formula  space group  case  theory  remark  result
bare, unpassivated amorphous InGaZnO₄  -  O atom (bonded to C and Si; O-C 1.41 Å, O-Si 1.69 Å) of intact adsorbed Si(OEt)4, θ = 0.86 nm⁻²  HSE06 ΔSCF on r2SCAN+rVV10 geometries  not checked against measurements; one small patch, and a learned potential made the glass; at best metastable, as a reacted form is lower  O 1s BE shift from O bonded to C and Si in TEOS vapor -0.44 eV
5-layer stack of WS2 in AbA BaB CbC BcB CbC stacking  -  stacking notation starts at the bottom, capitals mark anions  HSE06 on r2SCAN+rVV10 geometries  not checked against measurements  mean on-site electrostatic potential of layer 2 with respect to that of layer 1 (layers labeled from the bottom) 6.8 mV; mean on-site electrostatic potential of layer 3 with respect to that of layer 2 (layers labeled from the bottom) 49.7 mV; mean on-site electrostatic potential of layer 4 with respect to that of layer 3 (layers labeled from the bottom) -0.4 mV; mean on-site electrostatic potential of layer 5 with respect to that of layer 4 (layers labeled from the bottom) -6.3 mV
Ru  P6₃/mmc  Cl–vacancy complex, chlorine with 9 Ru in its first coordination shell  r2SCAN+rVV10 on rescaled r2SCAN geometries  not checked against measurements; the small cell strains the interstitial, raising its energy  binding energy E_b between the vacancy and the Cl interstitial (zero-point vibrations omitted, positive if binding is favourable) 6.18 eV; energy released when the vacancy captures an interstitial Cl atom (positive if exothermic, with r²SCAN zero-point correction) 6.21 eV
AlMe3 adsorbed on β-Si3N4(10-10) with 4.5 NH2 and 4.5 NH per nm²  -  intact molecule, surface coverage 0.76 nm^-2  ωB97M-V//r2SCAN+rVV10  not checked against measurements  binding energy relative to ½ Al2Me6(g) (negative = more stable than the free dimer) -1.14 eV
a-SiO₂ with a surface OH coverage of 4.1 per nm²  -  HfCl4 adsorbed on a full inhibitor layer of benzotriazole (bound by benzotriazole + OH* → C6H4N3* + H2O; 2.1 per nm²), less one molecule per cell,, 10 Pa gas pressure, 1.45 nm² cell  transition-state theory on r2SCAN+rVV10  not checked against measurements; one patch of a glass that a learned potential made; the reference layer relaxed to a lower form; the slab has a lower form; with estimated vibrations  log10 of the equilibrium fractional coverage by the intact molecule at 250 °C, ignoring reactions -0.1
Si(100)-(2×1), with one H on each dimer atom  -  reaction BuSH → SBu* + H* (by S-H scission, opening one of the surface's Si-Si bonds; BuSH = butanethiol), 1.18 nm² cell  r2SCAN+rVV10  this method missed its lab check on barriers  surface reaction barrier starting from the adsorbed state 1.40 eV; ΔE_TS (vs. separated reactants) 1.03 eV
the gas-phase dissociative electron attachment e⁻ + MoCl5(NCO) → MoCl5⁻ + NCO  -  -  r2SCAN-D4//ωB97X-D3(BJ)  not checked against measurements  thermochemical onset at 0 K -1.93 eV
aqueous GeH(SiH3)2-GeH3  -  before any attack on the bond shown by the dash  ωB97M-V/SMD//B3LYP-D4  -  Ge-Ge Wiberg bond order (bond to the leaving group) 0.99; net atomic charge of the germanium centre from intrinsic atomic orbitals -0.08 e; IAO-derived partial atomic charge on the Ge being displaced 0.29 e; HOMO level -9.432 eV; ε_LUMO (orbital may be diffuse) 1.057 eV
a-In–Ga–Zn–O with cation ratio In:Ga:Zn = 4:2:3  -  Zn atom (bonded to 4 O; 3.25 Å from the defect) at an O vacancy holding one H (charge -1; as H on metal; the missing O was bonded to 3 In and 1 Zn; nearest metals In at 2.2 Å, In at 2.2 Å, Zn at 2.3 Å, In at 2.3 Å and Ga at 3.2 Å)  r2SCAN meta-GGA  not checked against measurements; a learned potential made the glass; it may ionize in a larger cell; metals trap two of the electrons, and in HSE06 such forms are almost never as stable as charge +1; without the cell's charged background, about 0.2 eV higher per unit of positive charge; with the core hole its sign may differ  initial-state Zn 1s core-level binding energy shift relative to the Zn average in the defect-free film 0.26 eV; initial-state Zn 1s core-level binding energy shift relative to the same atom in the defect-free structure -0.03 eV
Rh  Fm3̄m  free-standing (111) slab, 1.1 nm thick,, 5 atomic planes, ordered array of 8 Cl adatoms per nm² on the upper surface, at 300 K, current flow in the [101̄] direction  PBEsol on rescaled r2SCAN geometries  not checked against measurements; the adsorbed atoms are so close that they probably repel and overlap  ballistic conductance per unit width 21.8 G₀/nm; ballistic conductance per unit area 1.55 ×10¹⁵ S/m²; bulk-normalized ballistic conductance per area 0.666; conductivity relative to bulk at the same constant relaxation time 0.443
amorphous In-Ga-Zn oxide (In:Ga:Zn = 2:1:2)  -  O atom (bonded to 3 In and 1 Zn; to 2 In and 2 Zn without the defect; 2.84 Å from the defect) at interstitial H (charge -1; as H on metal; nearest metals Zn at 1.7 Å, In at 1.8 Å, In at 2.4 Å, In at 3.1 Å and Zn at 3.6 Å)  r2SCAN meta-GGA  such values missed their lab check; a learned potential made the glass; usually not the lowest form at this charge  nuclear quadrupole coupling constant C_Q of ¹⁷O 3.11 MHz; η_Q 0.33
polar orthorhombic (Pca21) HfO2 with Al on 6.25% of the cation sites and Ta on 6.25% of the cation sites  -  (001) film at 0% biaxial strain, one quasi-random Hf28Al2Ta2O64 cell, single domain, axis 1 the long one and 3 along the polarization as counted from fluorite  r2SCAN+rVV10  -  clamped-ion piezoelectric stress constant e33 0.58 C/m2; e33^int -2.11 C/m2; unrelaxed-ion elastic constant C33 464 GPa
the gas-phase abstraction MoOF4 + SiCl3 → MoOF3 + SiCl3F  -  -  PBE0-D3(BJ)//ωB97X-D3(BJ)  the same calculation in ωB97M-V missed its lab check on transition metals' reaction enthalpies  H(products) − H(reactants) at 298 K -197.8 kJ mol⁻¹
ZnO  -  Se atom occupying an O lattice site, charge 0, atom: Zn with 3 O at 1.96 to 1.97 Å and 1 Se at 2.33 Å, 2.3 Å from the defect  r2SCAN meta-GGA  -  ground-state Bader charge of Zn 1.15 e; defect-induced change in the Bader charge on zinc -0.12 e
H adatom on the Mo(110) surface with an initial CH₂CHCH₂ areal density of 2.7 nm⁻²  -  1.12 nm² of surface per periodic cell  optB88-vdW//rev-vdW-DF2  the same calculation in rev-vdW-DF2 missed its lab check on clean surfaces  E_f [reference species: H₂(g)] -0.67 eV; E_ads − E_ads(clean surface), positive if weaker 0.00 eV
SiClI₂* dissociation to SiI₂* + Cl* on Si-terminated PtSi(011) (cell axes ordered b < a < c)  -  -  optB88-vdW//rev-vdW-DF2  the same calculation in rev-vdW-DF2 missed its lab check; a bond is so stretched that an adsorbate may be little more than its pieces; an earlier saddle may be higher; further bonds break past the saddle  activation barrier relative to the adsorbed reactant 0.04 eV
an O vacancy in amorphous Ga-Zn oxide (Ga:Zn = 1:1)  -  162-atom sample no. 5  HSE06 + transition-state theory with r2SCAN prefactors  a learned potential made the glass; not checked against measurements; a lower path may be missing  activation energy for defect diffusion (charge +2, 100–400 °C) 1.47 eV; log10 of the diffusion pre-exponential factor D_0 in cm²/s, charge state +2, 100 to 400 °C -2.0
intact Zn–O bond close to the interface between amorphous SiO₂ and the amorphous InGaZnO₄ beneath it (model 2)  -  0.1 Å into the amorphous SiO2 from interface 1, total charge 0, reaction: Zn-O + H2O → Zn-OH + H-O  r2SCAN+rVV10  one path at one site in one model; not checked against measurements  TS energy referenced to the separated reactants, neutral site and gas-phase H₂O 0.22 eV; E_FS relative to neutral site + H₂O(g) -0.44 eV
HfSiO₄  I4₁/amd  Si-site vacancy, net spin moment: 2 μB for charge 0, 1 μB for charge -1  HSE06 hybrid DFT  the same atoms are lower as another defect; such barriers missed their lab check, and real ones can be far lower  classical activation energy for electron capture at charge 0, from the CC diagram 2.10 eV; Marcus barrier for electron capture in charge state 0 2.10 eV; Marcus barrier for hole capture in charge state -1 0.12 eV
amorphous GaZnO_x (Ga/Zn = 1/5)  -  Zn atom (neighbours O at 1.85, 1.96, 2.09 and 2.13 Å; nearest metal Zn at 2.80 Å; 5.38 Å from the defect) at an O vacancy (charge +1; the missing O was bonded to 4 Zn; nearest metals Zn at 1.8 Å, Zn at 1.9 Å, Zn at 2.0 Å, Zn at 2.4 Å and Zn at 3.1 Å)  LAK on r2SCAN geometries  not checked against measurements; a learned potential made the glass; the isotropic part lacks core polarization; this form is never the stable one in HSE06  a_iso(⁶⁷Zn) 11.0 MHz; smallest-magnitude principal value of the ⁶⁷Zn hyperfine tensor 10.2 MHz; intermediate-magnitude principal value of the ⁶⁷Zn hyperfine tensor 10.5 MHz; ⁶⁷Zn hyperfine principal value (largest in magnitude) 12.4 MHz
NiSi (MnP-type), (101) twin boundary, Cl on Ni site  -  one impurity atom per 1.01 nm²  r2SCAN meta-GGA  not checked against measurements; the fracture surfaces are metastable  Rice-Wang strengthening energy per solute atom (positive = strengthening, negative = embrittling), solute in its most stable site on either fracture surface -3.84 eV; W_sep(segregated) − W_sep(clean), solute at the lowest-energy site on either fracture surface -0.61 J m⁻²; free-surface segregation energy ΔE_seg^FS in NiSi, relative to the solute on a substitutional bulk site, for the most stable site on either fracture surface (negative = segregation favored) -6.74 eV
supported Al_4 cluster on bare GaN(101̄0)  -  most stable isomer not lying flat on the surface  r2SCAN+rVV10  -  d_min(Al-Al) in the cluster 2.46 Å; shortest distance to a surface N atom 1.84 Å; net Bader charge of the cluster 2.25 e; m_s of the cluster (Hirshfeld, net) 0.0 μB; adhesion energy relative to the free cluster frozen in its supported geometry (positive = bound) 6.67 eV
beta-MoB  Cmcm  r2SCAN structure, axes c < a < b  PBEsol + Boltzmann transport with a constant mean free path  the same calculation in r2SCAN missed its lab check  single-band carrier concentration at 295 K from the absolute value of the mean R_H 6.51 ×10²² cm⁻³; 295 K Hall mobility per nm of MFP 1.34 cm²/Vs
monoclinic HfO₂  P2₁/c  interstitial Fe, charge +3, spin 3/2, about Ci symmetry, nucleus: Hf with 7 O at 2.03 to 2.23 Å, 3.01 Å from the atom with the most spin, mean of 2 alike  DD-PBE0 on HSE06 geometries  -  local spin population from Voronoi analysis 0.001 electrons
bare W(110)  -  reaction MeSO3H → CH3O3S* + H* (by C-H scission; MeSO3H = methanesulfonic acid), 1.13 nm² cell  optB88-vdW//r2SCAN+rVV10  not checked against measurements  adsorbed-product state energy with respect to the isolated reactants (with annealing of the surface) -1.82 eV
an isolated pair of neutral Ne and Hf atoms  -  lowest electronic state found, head-on collision, by centre-of-mass energy  scalar-relativistic MP2  not checked against measurements; lacks spin-orbit coupling, which matters here  r_min at 1 eV 2.106 Å; r_min at 3 eV 1.770 Å; r_min at 10 eV 1.466 Å; r_min at 30 eV 1.211 Å
the gas-phase reaction IrCp(cod) → Ir(cod) + Cp  -  cod: 1,5-cyclooctadiene  a collision-limit estimate on ωB97M(2)//PBE0-D3(BJ)  not checked against measurements  upper limit of log10 k∞ (k∞ in s⁻¹) at 200 °C -36.1; upper limit of log10 k∞ (k∞ in s⁻¹) at 300 °C -26.2; upper limit of log10 k∞ (k∞ in s⁻¹) at 400 °C -19.2
atomic H adsorbed on fluorinated bixbyite Y2O3(111), with 3.1 bridging F per nm²  -  θ = 0.52 nm⁻²  ωB97M-V//r2SCAN+rVV10  not checked against measurements  E_ads (negative for stable adsorption) -0.97 eV; adsorption energy relative to ½ H₂ 1.38 eV
diamond (C)  -  F substitutional, net spin moment: 0 μB for charge +1, 1 μB for charge 0  HSE06 hybrid DFT  such energies were too low in their lab check  vertical transition energy for radiative electron capture, initial charge state +1 3.80 eV; vertical defect-to-conduction-band transition energy, initial charge 0 4.20 eV; photon energy of vertical emission on hole capture at charge 0, if radiative 1.09 eV; vertical absorption energy for exciting a valence band electron to the defect at charge +1 1.50 eV
trigonal LiNbO₃  -  interstitial Mo  DD-RSH-CAM  a lower state may be missing; less sure for a partly filled d or f shell; a charge may not be stable; the guest may have taken a host atom's site; this method missed its lab check  ε(5+/4+) − E_v 3.22 eV; E_c − ε(5+/4+) 3.07 eV; ε(3+/2+) − E_v 4.96 eV; E_c − ε(3+/2+) 1.33 eV
bare bixbyite In2O3(111)  -  ligand transfer O* + NbCl5 → O-NbCl4* + Cl*, which hands Cl to a top In atom (originally bonded to 5 O), 1.78 nm² cell  rev-vdW-DF2//r2SCAN+rVV10  not checked against measurements; other bonds change too  reaction energy with the separated reactants as the zero of energy -3.05 eV; E_rxn at the lowest-energy site found, separated reactants → product -2.94 eV
Si–F bond-breaking reaction of SiF₃-F with NH₃ in water  -  3 additional explicit water molecules, 1 M etchant, associative mechanism  ωB97M-V/SMD//B3LYP-D4  this method missed its lab check; the change with temperature is unreliable  activation free energy at 80 °C (largest rise from the reactants or any earlier minimum) 77.4 kJ mol⁻¹; per-bond log10 TST rate (rate in s⁻¹) for 1 M etchant at T = 80 °C 1.4